## YBO2Se (Cmc21), +2.4% uniaxial strain along [010]
SG4 results
energy difference ΔE with respect to the unstrained lattice: 1.872 meV atom⁻¹
σ (uniaxial, tension positive): 1.424 GPa

## neptunium (P4/nmm, #129), biaxially strained by +3.6% in the (001) plane, cell otherwise fixed
SevenNet-l3i5 (machine-learned potential) results
energy difference ΔE with respect to the unstrained lattice: 60.59 meV atom⁻¹
average of the two in-plane principal stresses (tension taken as positive): 12.57 GPa

## MgZn4Se4Te (Imm2, #44), -2.4% equibiaxial strain in (001)
DFT (r2SCAN) results
energy difference ΔE with respect to the unstrained lattice: 6.789 meV atom⁻¹
average of the two in-plane principal stresses (tension taken as positive): -1.883 GPa

## Hf4Zr4Mo3WIr4 (P-43m), +3% biaxial strain in the (001) plane
PET-MAD-S 1.6 (machine-learned potential) results
energy difference ΔE with respect to the unstrained lattice: 31.86 meV atom⁻¹
average of the two in-plane principal stresses (tension taken as positive): 9.172 GPa

## Hg4Zn4SeSTe6 (P1, #1), +2.4% equibiaxial strain in (001)
Stillinger-Weber (force field) results
energy difference ΔE with respect to the unstrained lattice: 8.373 meV atom⁻¹
average of the two in-plane principal stresses (tension taken as positive): 1.891 GPa

## AgIn2F7 (R-3m, #166), uniaxial strain ∥ [0001]: -0.75%
DFT (r2SCAN) results
energy difference ΔE with respect to the unstrained lattice: 0.369 meV atom⁻¹
σ (uniaxial, tension positive): -0.825 GPa

## Cu2ZnGeTe4 (Ama2, #40), uniaxial strain ∥ [010]: -0.75%
DFT (r2SCAN) results
energy difference ΔE with respect to the unstrained lattice: 0.368 meV atom⁻¹
σ (uniaxial, tension positive): -0.552 GPa

## Nb4W2Mo3 (P-3m1), +0.5% biaxial strain in the (0001) plane
PET-OMat-S (machine-learned potential) results
energy difference ΔE with respect to the unstrained lattice: 0.688 meV atom⁻¹
average of the two in-plane principal stresses (tension taken as positive): 1.309 GPa

## Sc2GaF9 (P-3m1, #164), -3.6% [0001] uniaxial strain, lateral dimensions fixed
DFT (r2SCAN) results
remark: doubtful: two programs disagree under PBEsol
energy difference ΔE with respect to the unstrained lattice: 10.13 meV atom⁻¹

## CoPt7 (I4/mmm, #139), +0.8% equibiaxial strain in (001)
SevenNet-0 (machine-learned potential) results
energy difference ΔE with respect to the unstrained lattice: 0.785 meV atom⁻¹
average of the two in-plane principal stresses (tension taken as positive): 0.910 GPa

## FeCo3Ni4 (Immm, #71), +1.6% equibiaxial strain in (100)
EAM (force field) results
energy difference ΔE with respect to the unstrained lattice: 2.591 meV atom⁻¹
average of the two in-plane principal stresses (tension taken as positive): 2.139 GPa

## cinnabar cadmium telluride, shear strain of +1.5% between the [11-20] and [1-100] directions
SevenNet-0+D3(BJ) (machine-learned potential) results
energy difference ΔE with respect to the unstrained lattice: 0.264 meV atom⁻¹
stress in shear: 0.184 GPa

## BaSr3Pt4Te4 (C2/m, #12), +1% [010] uniaxial strain, lateral dimensions fixed
hybrid DFT (HSE06) results
energy difference ΔE with respect to the unstrained lattice: 1.407 meV atom⁻¹
σ (uniaxial, tension positive): 1.575 GPa

## tantalum phosphide (I4_1md, #109), uniaxial strain ∥ [001]: +1%
hybrid DFT (HSE06) results
energy difference ΔE with respect to the unstrained lattice: 1.338 meV atom⁻¹
σ (uniaxial, tension positive): 2.724 GPa

## Y3PdNiCuSi3 (P-6, #174), biaxially strained by +2.4% in the (0001) plane, cell otherwise fixed
CHGNet 0.3.0 (machine-learned potential) results
energy difference ΔE with respect to the unstrained lattice: 9.121 meV atom⁻¹
average of the two in-plane principal stresses (tension taken as positive): 3.179 GPa

## Cd4SeTeS2 (Amm2), +1.6% biaxial strain in the (100) plane
DFT (LDA) results
energy difference ΔE with respect to the unstrained lattice: 3.694 meV atom⁻¹
average of the two in-plane principal stresses (tension taken as positive): 1.306 GPa

## AgZn5 (Cmmm, #65), -1.2% equibiaxial strain in (001)
DFT (PBEsol) results
remark: doubtful
energy difference ΔE with respect to the unstrained lattice: 2.373 meV atom⁻¹

## ZnAuSb (P6_3mc, #186), +3% equibiaxial strain in (0001)
PET-OMat-S (machine-learned potential) results
energy difference ΔE with respect to the unstrained lattice: 8.986 meV atom⁻¹
average of the two in-plane principal stresses (tension taken as positive): 1.568 GPa

## Ba2AgSbO6 (I4/m), -1.2% uniaxial strain along [001]
SevenNet-0+D3(BJ) (machine-learned potential) results
energy difference ΔE with respect to the unstrained lattice: 0.530 meV atom⁻¹
σ (uniaxial, tension positive): -0.937 GPa

## L12 VRh3, +1.6% equibiaxial strain in (111)
CHGNet 0.3.0 (machine-learned potential) results
energy difference ΔE with respect to the unstrained lattice: 6.458 meV atom⁻¹
average of the two in-plane principal stresses (tension taken as positive): 4.418 GPa

## MnFe4Al3 (P4/mmm, #123), +2% [001] uniaxial strain, lateral dimensions fixed
PET-OMat-S (machine-learned potential) results
energy difference ΔE with respect to the unstrained lattice: 3.297 meV atom⁻¹
σ (uniaxial, tension positive): 4.428 GPa

## Cr3Si-type trimolybdenum silicide, uniaxial strain ∥ [001]: -3%
DFT (PBEsol) results
energy difference ΔE with respect to the unstrained lattice: 19.55 meV atom⁻¹
σ (uniaxial, tension positive): -14.71 GPa

## Hg3Zn3Se4Te2 (Cm, #8), +1.6% equibiaxial strain in (100)
DFT (r2SCAN) results
energy difference ΔE with respect to the unstrained lattice: 2.987 meV atom⁻¹
average of the two in-plane principal stresses (tension taken as positive): 1.087 GPa

## HfZrSn2S8 (P2/m, #10), shear strain of +6.75% between the [100] and [010] directions
SCAN+rVV10 results
energy difference ΔE with respect to the unstrained lattice: 14.33 meV atom⁻¹
stress in shear: 2.850 GPa